Ca2 Ga4 Ir1 Pd3 (P-4m2, tetragonal) / DFT-r2SCAN / ħω_p 4.29 eV / Fermi-surface rms average of v_F 5.82 ×10⁵ m/s / ρ_0 × λ 16.6 ×10⁻¹⁶ Ω m² / smallest intraband plasma frequency 3.93 eV / maximum plasma frequency 4.46 eV / resistivity–mean free path product along the best axis 15.0 ×10⁻¹⁶ Ω m²
ordered Hf1.5Ti1.5Al (Pmmm, orthorhombic) / DFT-r2SCAN / ħω_p 2.63 eV / Fermi-surface rms average of v_F 2.34 ×10⁵ m/s / ρ_0 × λ 18.2 ×10⁻¹⁶ Ω m² / smallest intraband plasma frequency 2.43 eV / maximum plasma frequency 2.73 eV / resistivity–mean free path product along the best axis 16.8 ×10⁻¹⁶ Ω m²
Ir1 La2 Pt1 Zn4 (Amm2, orthorhombic) / DFT-r2SCAN / ħω_p 3.87 eV / Fermi-surface rms average of v_F 5.06 ×10⁵ m/s / ρ_0 × λ 17.6 ×10⁻¹⁶ Ω m² / smallest intraband plasma frequency 3.08 eV / maximum plasma frequency 4.76 eV / resistivity–mean free path product along the best axis 11.8 ×10⁻¹⁶ Ω m²
Ca1 In2 Y1 (P4/mmm, tetragonal) / DFT-r2SCAN / ħω_p 4.60 eV / Fermi-surface rms average of v_F 6.93 ×10⁵ m/s / ρ_0 × λ 17.7 ×10⁻¹⁶ Ω m² / smallest intraband plasma frequency 4.40 eV / maximum plasma frequency 4.98 eV / resistivity–mean free path product along the best axis 14.2 ×10⁻¹⁶ Ω m²
La2 Ni2 Sn3 (Cmcm, orthorhombic) / DFT-r2SCAN / ħω_p 2.05 eV / Fermi-surface rms average of v_F 2.86 ×10⁵ m/s / ρ_0 × λ 36.6 ×10⁻¹⁶ Ω m² / smallest intraband plasma frequency 1.74 eV / maximum plasma frequency 2.28 eV / resistivity–mean free path product along the best axis 29.6 ×10⁻¹⁶ Ω m²
In9 Sr5 (R-3m, rhombohedral) / DFT-r2SCAN / ħω_p 3.25 eV / Fermi-surface rms average of v_F 5.57 ×10⁵ m/s / ρ_0 × λ 28.0 ×10⁻¹⁶ Ω m² / smallest intraband plasma frequency 1.70 eV / maximum plasma frequency 3.80 eV / resistivity–mean free path product along the best axis 21.3 ×10⁻¹⁶ Ω m²
La3 Sn2 Zn3 (Cmcm, orthorhombic) / DFT-r2SCAN / ħω_p 1.91 eV / Fermi-surface rms average of v_F 2.56 ×10⁵ m/s / ρ_0 × λ 37.4 ×10⁻¹⁶ Ω m² / smallest intraband plasma frequency 1.45 eV / maximum plasma frequency 2.42 eV / resistivity–mean free path product along the best axis 23.6 ×10⁻¹⁶ Ω m²
Ta5Nb5Rh2 (C2/m) / DFT-r2SCAN / ħω_p 3.72 eV / Fermi-surface rms average of v_F 3.87 ×10⁵ m/s / ρ_0 × λ 15.1 ×10⁻¹⁶ Ω m² / smallest intraband plasma frequency 3.50 eV / maximum plasma frequency 3.98 eV / resistivity–mean free path product along the best axis 13.0 ×10⁻¹⁶ Ω m²
C1 S2 Se3 Y6 (C2/m, monoclinic) / DFT-r2SCAN / ħω_p 3.74 eV / Fermi-surface rms average of v_F 5.94 ×10⁵ m/s / ρ_0 × λ 21.5 ×10⁻¹⁶ Ω m² / smallest intraband plasma frequency 3.04 eV / maximum plasma frequency 4.06 eV / resistivity–mean free path product along the best axis 18.2 ×10⁻¹⁶ Ω m²
Al2 Ir2 Rh1 Sn1 Y3 (Amm2, orthorhombic) / DFT-r2SCAN / ħω_p 3.39 eV / Fermi-surface rms average of v_F 3.95 ×10⁵ m/s / ρ_0 × λ 17.9 ×10⁻¹⁶ Ω m² / smallest intraband plasma frequency 2.31 eV / maximum plasma frequency 4.79 eV / resistivity–mean free path product along the best axis 8.89 ×10⁻¹⁶ Ω m²
Fe1 Ga1 Rh1 Ru1 (F-43m, cubic) / DFT-r2SCAN / ħω_p 4.65 eV / Fermi-surface rms average of v_F 5.49 ×10⁵ m/s / ρ_0 × λ 13.1 ×10⁻¹⁶ Ω m² / degree of transport spin polarisation 70 %
La4GeBi (P21/m) / DFT-r2SCAN / ħω_p 1.47 eV / Fermi-surface rms average of v_F 1.94 ×10⁵ m/s / ρ_0 × λ 48.1 ×10⁻¹⁶ Ω m² / smallest intraband plasma frequency 1.42 eV / maximum plasma frequency 1.52 eV / resistivity–mean free path product along the best axis 45.2 ×10⁻¹⁶ Ω m²